Computed values

| crystal | symmetry | system | functional | remark | result |
|---|---|---|---|---|---|
| 4H-SiC | - | defect pair of a substitutional N impurity at the C site and C on the Si site, 4H polytype, charge +1, Cs symmetry, local vibrational mode: the 2nd highest of 3 | r2SCAN | may lie within the host's longitudinal optical band | fraction of the mode's kinetic energy localized on the defect's C atom 0.50; fractional contribution to the mode kinetic energy from one C neighbor 1.54 Å from the defect's C 0.12; kinetic-energy fraction of the mode carried by the higher-contributing of 2 C atoms 1.53 Å from the defect's C 0.10; mode localisation by kinetic energy fraction on the more weakly participating of 2 C neighbours 1.53 Å from the defect's C 0.08; vibration angle of the defect's C atom with respect to the c-axis 22 degrees |
| diamond cubic Si | #227 | defect pair of an interstitial F atom and a Ge substitutional, charge +1, C1 but nearly Cs symmetry, local vibrational mode: the only one, an asymmetric Si-F-Si stretch | r2SCAN | - | fraction of the mode's kinetic energy localized on the defect's F atom 0.81; fraction of the mode's kinetic energy on a Si atom 1.75 Å from the defect's F atom (larger fraction of 2 such atoms) 0.08; fraction of the mode's kinetic energy on a Si atom 1.75 Å from the defect's F atom (smaller fraction of 2 such atoms) 0.07; vibration angle of the defect's F atom from a ⟨111⟩ direction 1 degrees |
| wurtzite GaN | P63mc | Si on N's site, charge -1, C3v symmetry, local vibrational mode: the highest of 2, 2-fold degenerate, in a phonon gap | r2SCAN | - | fraction of the mode's kinetic energy localized on the defect's Si atom 0.66; fraction of the mode's kinetic energy on a Ga atom 2.19 Å from the defect's Si atom (largest fraction among 3 such atoms) 0.08; mode KE fraction on one Ga at 2.19 Å from defect Si (2nd highest of 3 values) 0.08; 3rd largest fractional contribution to the mode kinetic energy among the 3 Ga neighbors 2.19 Å away from the Si of the defect 0.06 |
| alpha-quartz SiO₂ | - | defect pair of a substitutional Sn impurity at the Si site and a substitutional C impurity at the Si site, charge 0, C1 symmetry, local vibrational mode: the 4th highest of 5, in a phonon gap | r2SCAN | the structure may be metastable in r2SCAN | proportion of the vibrational mode's kinetic energy carried by an O neighbour 1.39 Å away from the C of the defect (greatest share of 3 such neighbours) 0.28; mode kinetic energy fraction on the top contributor of 3 nearby Si atoms 0.16; fraction of the mode's kinetic energy localized on the defect's C atom 0.16; fractional contribution to the mode's kinetic energy from the 2nd largest contributor of 3 oxygen atoms 1.39 Å from the defect's carbon 0.14; fraction of the mode's kinetic energy on one O atom 1.41 Å from the defect C atom 0.10; squared amplitude of the normalised mass-weighted eigenvector on a nearby Si atom (2nd largest value among 3 such atoms) 0.05 |
| 2H-WS2 | P63/mmc | interstitial H, 2H polytype, at the measured lattice, charge 0, Cs symmetry, local vibrational mode: the 3rd highest of 4, a bend or wag of H across its bond to S | r2SCAN | - | fraction of the mode's kinetic energy localized on the defect's H atom 0.97; vibration angle of the defect's H atom with respect to the c-axis 88 degrees |
| alpha-Al2O3 | R-3c | Ga on Al's site next to interstitial H, charge +1, C1 symmetry, local vibrational mode: the 3rd highest of 3, a bend or wag of H across its bond to O | r2SCAN | may lie within the host's longitudinal optical band | fraction of the mode's kinetic energy localized on the defect's H atom 0.58; fraction of the mode's kinetic energy on one O atom 0.99 Å from the defect H atom 0.10; vibration angle of the defect's H atom with respect to the c-axis 76 degrees |
| HfSiO₄ | #141 | defect pair of an interstitial H atom and a substitutional B impurity at the Si site, charge 0, C1 symmetry, local vibrational mode: the 3rd highest of 4 | r2SCAN | may lie within the host's longitudinal optical band | fraction of the mode's kinetic energy localized on the defect's B atom 0.45; mode kinetic energy fraction on O at 1.39 Å from the defect B atom (higher value of 2 such neighbors) 0.09; fraction of the mode's kinetic energy on one O atom 1.41 Å from the defect B atom 0.09; fraction of the mode's kinetic energy localized on the defect's H atom 0.04; fraction of the mode's kinetic energy on an O atom 1.39 Å from the defect's B (smaller fraction of 2 such atoms) 0.02; vibration angle of the defect's B atom with respect to the c-axis 78 degrees |
| diamond-cubic Ge | - | defect pair of an interstitial H atom and an In substitutional, at the measured lattice, charge 0, Cs symmetry, local vibrational mode: the 2nd highest of 3 | r2SCAN | the cell may be too small | fraction of the mode's kinetic energy localized on the defect's H atom 0.95; fraction of the mode's kinetic energy on a Ge atom 1.56 Å from the defect's H atom 0.03; vibration angle of the defect's H atom from a ⟨100⟩ direction 27 degrees |
| monoclinic ZrO2 | P21/c | C on O's site next to Mg on Zr's site, charge +2, at a 3-fold site of O, C1 symmetry, local vibrational mode: the 2nd highest of 3, mainly a stretch of O-C | r2SCAN | - | fraction of the mode's kinetic energy localized on the defect's C atom 0.60; fraction of the mode's kinetic energy on one O atom 1.34 Å from the defect C atom 0.34; fraction of the mode's kinetic energy on one O atom 1.30 Å from the defect C atom 0.04 |
| ZB GaAs | - | interstitial O atom, charge 0, C1 symmetry, local vibrational mode: the highest of 2, an asymmetric As-O-Ga stretch | r2SCAN | - | fraction of the mode's kinetic energy localized on the defect's O atom 0.91; fraction of the mode's kinetic energy on one As atom 1.76 Å from the defect O atom 0.07; fraction of the mode's kinetic energy on a Ga atom 1.82 Å from the defect's O atom 0.03; vibration angle of the defect's O atom from a ⟨111⟩ direction 4 degrees |
| MgO | #225 | defect pair of a substitutional Na impurity at the Mg site and a substitutional B impurity at the Mg site, charge 0, Cs symmetry, local vibrational mode: the 2nd highest of 4 | r2SCAN | - | fraction of the mode's kinetic energy localized on the defect's B atom 0.73; fraction of the mode's kinetic energy on one O atom 1.43 Å from the defect B atom 0.10; mode kinetic energy fraction on O at 1.40 Å from the defect B atom (higher value of 2 such neighbors) 0.07; fraction of the mode's kinetic energy on an O atom 1.40 Å from the defect's B (smaller fraction of 2 such atoms) 0.07; vibration angle of the defect's B atom from a ⟨111⟩ direction 21 degrees |
| β-Si₃N₄ | - | substitutional Mg impurity at the Si site, charge -1, Cs symmetry, local vibrational mode: the highest of 3, mostly of atoms other than the defect's Mg | r2SCAN | - | mode kinetic energy fraction on N at 1.92 Å from the defect Mg atom (higher value of 2 such neighbors) 0.40; fraction of the mode's kinetic energy on an N atom 1.92 Å from the defect's Mg (smaller fraction of 2 such atoms) 0.34 |
| monoclinic HfO₂ | #14 | defect pair of a substitutional Sc impurity at the Hf site and a substitutional C impurity at the O site, charge +2, at a 3-fold site of O, C1 symmetry, local vibrational mode: the highest of 2, mainly a stretch of O-C | r2SCAN | - | fraction of the mode's kinetic energy localized on the defect's C atom 0.62; fraction of the mode's kinetic energy on one O atom 1.37 Å from the defect C atom 0.34; fraction of the mode's kinetic energy on one O atom 1.44 Å from the defect C atom 0.03 |
| zinc blende Si₀.₅Ge₀.₅ | #216 | defect pair of an interstitial H atom and a substitutional B impurity at the Ge site, an ordered alloy, charge 0, C3v symmetry, local vibrational mode: the 4th highest of 6, a bend or wag of H across its bonds to B and Si, 2-fold degenerate | r2SCAN | - | fraction of the mode's kinetic energy localized on the defect's H atom 0.80; fraction of the mode's kinetic energy on a Si atom 2.08 Å from the defect's B atom (largest fraction among 3 such atoms) 0.06; mode KE fraction on one Si at 2.08 Å from defect B (2nd highest of 3 values) 0.06; 3rd largest fractional contribution to the mode kinetic energy among the 3 Si neighbors 2.08 Å away from the B of the defect 0.06 |
| 2H-MoS2 | P63/mmc | interstitial H, 2H polytype, at the measured lattice, charge 0, Cs symmetry, local vibrational mode: the 3rd highest of 3, a bend or wag of H across its bond to S | r2SCAN | - | fraction of the mode's kinetic energy localized on the defect's H atom 0.95; vibration angle of the defect's H atom with respect to the c-axis 88 degrees |
| sinoite (Si₂N₂O) | - | defect pair of a vacant O site and N on the O site, charge +1, Cs symmetry, local vibrational mode: the highest of 2, an asymmetric Si-N-Si stretch | r2SCAN | the structure may be metastable in r2SCAN | fraction of the mode's kinetic energy localized on the defect's N atom 0.77; fraction of the mode's kinetic energy on a Si atom 1.61 Å from the defect's N atom (larger fraction of 2 such atoms) 0.09; fraction of the mode's kinetic energy on a Si atom 1.61 Å from the defect's N atom (smaller fraction of 2 such atoms) 0.09 |
| InGaZnO₄ | #10 | defect pair of a substitutional N impurity at the O site and a substitutional N impurity at the O site, Ga and Zn ordered in rows, charge -1, C1 symmetry, local vibrational mode: the 2nd highest of 2 | r2SCAN | may lie within the host's longitudinal optical band | proportion of the vibrational mode's kinetic energy carried by the defect N with the smaller separation from its closest Ga 0.25; normalised kinetic energy distribution (KED) weight of the O atom contributing more to the mode out of 2 nearby 0.24; fraction of the mode's kinetic energy on the defect N atom that is farther from its nearest Ga 0.09; modal KE fraction (nearby O, lower value of 2) 0.07 |
| cubic In₂O₃ | - | defect pair of a substitutional Si impurity at the In site and a substitutional N impurity at the O site, charge 0, C1 symmetry, local vibrational mode: the 5th highest of 7 found about its light atoms | r2SCAN | the structure may be metastable in r2SCAN | mode kinetic energy fraction on O at 1.72 Å from the defect Si atom (higher value of 2 such neighbors) 0.23; fraction of the mode's kinetic energy on an O atom 1.72 Å from the defect's Si (smaller fraction of 2 such atoms) 0.21; fraction of the mode's kinetic energy localized on the defect's Si atom 0.19; normalised kinetic energy distribution (KED) weight of the O atom contributing more to the mode out of 2 nearby 0.04; modal KE fraction (nearby O, lower value of 2) 0.03; fraction of the mode's kinetic energy localized on the defect's N atom 0.02 |